non-crystalline InGaZnO4, In atom (bonded to 6 O; 2.23 Å from the defect) at an O vacancy (charge +2; the missing O was bonded to 3 In and 1 Zn; nearest metals In at 2.2 Å, Zn at 2.3 Å, In at 2.4 Å, In at 2.6 Å and Ga at 3.1 Å) / LAK on r²SCAN geometries (remark: such values missed their lab check, which had only other elements; a learned potential made the glass) / ¹¹⁵In quadrupolar coupling constant C_Q 302 MHz